Rh in Fm-3m, Ru on Rh's site at the 1/2⟨110⟩ 60° dislocation, Burgers vector 1/2⟨110⟩, line along ⟨110⟩, glide plane (111), one defect per 8.0 Å of line
functional: PBEsol
remark: the same calculation in r2SCAN missed its lab check in other metals; only the best place tried, as it's hardly bound or is repelled
defect–dislocation interaction energy, with attraction counted as positive: 0.01 eV

amorphous InGaZnO4, In atom (neighbours O at 2.11, 2.16, 2.16, 2.18 and 2.27 Å; nearest metal Zn at 3.05 Å; 2.26 Å from the defect) at an O vacancy (charge +1; the missing O was bonded to 3 In and 1 Ga; nearest metals In at 2.1 Å, In at 2.3 Å, Ga at 2.3 Å, In at 2.5 Å and Ga at 3.4 Å)
functional: HSE06 on r2SCAN geometries
remark: not checked against measurements; a learned potential made the glass; it may ionize in a larger cell; this method's Ga and In couplings were 30 to 70% too small in two measured radicals; the isotropic part lacks core polarization; this form is never the stable one in HSE06
a_iso(¹¹⁵In): 924 MHz
¹¹⁵In HFCC (smallest-magnitude principal component): 906 MHz
principal hyperfine parameter A_ii of ¹¹⁵In (second largest in magnitude): 908 MHz
strongest principal hyperfine coupling to the indium-115 nucleus: 960 MHz

tungsten disilicide in I4/mmm, off-center substitutional H at the Si site
functional: PBEsol
remark: not checked against measurements
defect formation energy relative to the lowest-energy H site at the W-rich limit where a native defect becomes spontaneous: 0.00 eV
defect formation energy relative to the lowest-energy H site at the Si-rich limit where a native defect becomes spontaneous: 1.98 eV
formation energy relative to the most stable H site, at the midpoint of the chemical potential range: 0.04 eV

unpassivated (010)-oriented NiSi (Pnma axes, with b the smallest lattice constant), reaction HfCl4 → HfCl3* + Cl* (with further changes of bonds), 1.13 nm² surface unit cell
functional: rev-vdW-DF2//r2SCAN+rVV10
remark: r2SCAN+rVV10 missed its lab check on barriers; the slab has a lower form
apparent barrier (transition state vs. separated reactants): -1.31 eV

H loss from SiHCl2* to give SiCl2* and H* on the Si-terminated (210) facet of TiSi (axis convention b < c < a)
functional: rev-vdW-DF2
remark: this method missed its lab check
intrinsic activation energy of the surface step, from the adsorbed reactant: 0.51 eV

bare (0001)-oriented cobalt surface, F atom (bonded to 3 Co of the surface; one of 3 alike) of reacted NF3 (split into N (on Co) and 3 × F (on Co)), adsorbed at an areal density of 1.19/nm²
functional: r2SCAN ΔSCF on r2SCAN+rVV10 geometries
remark: its lab check passed, but had no case like this; other products may be lower
F 1s core-level binding energy relative to E_F (calibrated against one experimental peak): 683.78 eV

Be-for-Ga substitution at the (10-10) 180° domain wall of wurtzite-structure GaN, zigzag inversion domain boundary (IDB*), charge state q = -1, one defect per 99 Å² of wall
functional: PBEsol on r2SCAN+rVV10 geometries
remark: not checked against measurements; uncorrected for its images' field, which can attract the wall
defect–wall interaction energy, with attraction counted as positive: 0.131 eV
absolute energy difference between the two domains: 0.000 eV

4H-silicon carbide, Fe substitutional on Si, 4H polytype, charge +1, spin 3/2, on the hexagonal site of Si, about C3v symmetry, nucleus: Si with 4 C at 1.87 to 1.91 Å, 3.09 Å from the atom with the most spin, mean of 6 alike
functional: PBEsol on HSE06 geometries
remark: the ground state is unsure; not a gapped ground state in this method; the isotropic part lacks core polarization
Fermi-contact hyperfine coupling a for silicon-29: -7.77 MHz
axial component b of the ²⁹Si hyperfine tensor (A∥ = a + 2b): -1.01 MHz

m-ZrO2(-111) surface hydroxylated with 4.5 bridge-bonded OH per nm², reaction O-H* + TiCl4 → O-TiCl3* + HCl (first ligand exchange), surface cell area 1.33 nm²
functional: HSE06-D3(BJ)//r2SCAN+rVV10
remark: not checked against measurements
adsorption energy before reaction (negative if bound): -3.32 eV
reaction energy from separated reactants to separated products: -2.42 eV
ΔE_rxn from the separated reactants to the adsorbed products, prior to desorption: -2.91 eV
desorption energy E_des (gaseous product): 0.48 eV

an N vacancy near the interface of Si3N4 on the polar faces of GaN, 4.0 Å into the amorphous Si3N4 from interface 2, the N face, (000-1), of GaN against Si3N4, at a site bonded to 3 Si
functional: HISS
remark: one site in one model; the same calculation in HSE06 missed its lab check
Hubbard U of the defect level, U_eff, with q = +1 as the middle charge state: 2.34 eV

rock-salt AlN doped with 25 at.% In (cation basis), fully relaxed, single Al36In12N48 SQS
functional: PBEsol
remark: the same calculation in r2SCAN+rVV10 missed its lab check
energy relative to the wurtzite-type (B4) structure: 443.5 meV per formula unit

(0001)-oriented β-Si3N4 with 6.0 NH2 and 6.0 NH surface species per nm², band of the twist of NH2 bonded to two Si (mixed with the Mo-N stretch of N bonded to Mo and Si; the higher in wavenumber of 2 such; one mode per cell) at the reacting site after the step N-MoF5* + N2H4 → N-MoF4(NHNH2)* + HF (earlier: MoF6 binds at N-H and loses F as HF; one surface proton had also moved), 1.5 nm² supercell
functional: PBEsol
remark: such values missed their lab check in r2SCAN+rVV10; the product may have lower forms
vibrational frequency in the harmonic approximation: 1113 cm⁻¹

SiH2Cl2 adsorbate on a clean CoSi2(111) substrate ending in a Si/Co/Si trilayer, molecular adsorption, coverage 0.91 nm⁻²
functional: rev-vdW-DF2
remark: not checked against measurements; at best metastable, as a reacted form is lower in r2SCAN+rVV10
adsorbate binding energy E_b (more negative = stronger binding): -0.34 eV

the gas-phase dissociation IrCp(CO)(NMe3)⁻ (in loosely held pieces) → IrCp(CO)⁻ + NMe3
functional: ωB97M-V//ωB97X-D3(BJ)
remark: not checked against measurements
0 K dissociation energy: 0.31 eV

a single W adatom on Cu(100) under 1.5% of biaxial tension
functional: r2SCAN+rVV10
remark: functionals disagree on its spin
energy change for site exchange with a surface atom: -1.329 eV

W cluster of 2 atoms on the hydroxylated α-Al2O3(0001) surface, with 15.3 bridging OH per nm², no reaction with the surface
functional: HSE06+D3(BJ)//r2SCAN+rVV10
remark: the same calculation in r2SCAN+rVV10 missed its lab check; may include a change of the surface itself; rests on an intact structure that is metastable against reacting with the surface; the flat form isn't level
energy of the heaped or upright form less the flat-lying form: -0.14 eV

the gas-phase reaction TaO(NEtMe)3 → TaO(NEtMe)2 + NEtMe
functional: a collision-limit estimate on r2SCAN-D4//PBE0-D3(BJ)
remark: not checked against measurements
log10 k_∞ (s⁻¹), upper bound, 200 °C: -18.4
log10 k_∞ (s⁻¹), upper bound, 300 °C: -11.6
log10 k_∞ (s⁻¹), upper bound, 400 °C: -6.8

gaseous V(OSiMe3)4
functional: PBE0-D3(BJ)
molecular dipole moment: 0.67 D
ε_HOMO: -5.99 eV
calculated E_gap (HOMO-LUMO): 3.94 eV
E_ZPVE: 1212.9 kJ/mol
standard entropy S° at 298 K: 936 J/(mol K)
harmonic vibrational frequency of the most intense IR band: 941 cm⁻¹

gas-phase reaction AlCl2Br → AlCl2 + Br
functional: a collision-limit estimate on ωB97M-V//PBE0-D3(BJ)
remark: not checked against measurements
log10 k_∞ (s⁻¹), upper bound, 200 °C: -28.6
log10 k_∞ (s⁻¹), upper bound, 300 °C: -20.8
log10 k_∞ (s⁻¹), upper bound, 400 °C: -15.2

an O vacancy near the interface of amorphous Al2O3 on amorphous InGaZn4O7, 5.2 Å into the amorphous Al2O3 from interface 1, at a site bonded to 3 Al
functional: HISS
remark: one site in one model; one charge is only metastable; a nearby site is lower; a lower state of another sort isn't counted; includes a wider rearrangement of the stack; not converged with the cell's size; a lower structure may be missing; the same calculation in HSE06 missed its lab check
(+2/0) charge transition level above the a-InGaZn4O7 VBM: 4.69 eV

a shorted capacitor of polar (Pca21) Hf0.5Zr0.5O2 (001) between RuAl(110) electrodes, 4 cation planes thick, ordered alloy, CsCl-type RuAl strained to fit the film, abrupt single-domain model, polarization counted from cubic fluorite, planes counted from the interface that the polarization points away from
functional: r2SCAN+rVV10
remark: not checked against measurements
layer-resolved out-of-plane cation–anion polar shift (cation layer 2): 0.28 Å
layer-resolved out-of-plane cation–anion polar shift (cation layer 3): 0.30 Å

gas-phase reaction Al(CH3CH(CH2)CH3)2(dmap) → Al(dmap) + CH3CH(CH3)CH2CH2CH(CH3)CH3, dmap: 1-dimethylamino-2-propoxide
functional: PBE0-D3(BJ)
remark: not checked against measurements
Δ_rH(298 K): 144.0 kJ/mol
entropy change on reaction at a temperature of 298 K and a pressure of 1 bar: 198 J/(mol K)

SiO2 on Si(110), model's only Si atom bonded to three O and one H in the amorphous SiO2 in a stack
functional: PBEsol on HSE06 geometries
remark: atoms' shifts narrowly missed their lab check; one small model of the interface; the frozen core made Si's shifts 12% too large in test molecules; includes this model's interface dipole
initial-state Si 2p binding-energy shift (relative to the mean line inside the Si): 0.63 eV

amorphous SiO2 with 4.1 OH per nm², (cyclopentadienyl)tris(dimethylamido)hafnium adsorbed on a full inhibitor layer of HCOOH (bound by HCOOH + OH* → CHO2* + H2O; 4.1 per nm²), less one molecule per cell,, 1.45 nm² cell
functional: transition-state theory on optB88-vdW//r2SCAN+rVV10
remark: not checked against measurements; one patch of a glass that a learned potential made; the slab has a lower form; with estimated vibrations
Arrhenius activation energy of molecular desorption at 250 °C: 1.17 eV
log10 of the rate coefficient for molecular desorption in s⁻¹ at 150 °C: 5.1
log10 of the rate coefficient for molecular desorption in s⁻¹ at 250 °C: 7.8
log10 of the rate coefficient for molecular desorption in s⁻¹ at 350 °C: 9.6